Computed values

InB3N3P (Imm2) was studied in r2SCAN-L, where its N(E) within ~0.2 eV of EF equals 0.280 states/eV per atom.
Pb4Ge3Sn (Cmm2) ((100) plane strained biaxially by +2%) was studied in optB86b-vdW, where its N(E) within ~0.2 eV of EF equals 0.326 states/eV per atom.
Within DFT-LDA, ZrNiAs (Cmcm) ((001) plane strained biaxially by -0.8%) is found to have a N(E) within ~0.2 eV of EF of 0.756 states/eV per atom.
CaLaAuCd (F-43m) was studied in GGA-PBEsol, where its N(E) within ~0.2 eV of EF equals 0.707 states/eV per atom, its mean Fermi velocity ⟨vF⟩ equals 4.246 10⁵ m/s, its Hill-averaged shear modulus GH equals 21.34 GPa, its Young's modulus (Voigt–Reuss–Hill average) equals 56.93 GPa, its C11 equals 79.08 GPa and its C12 equals 46.19 GPa.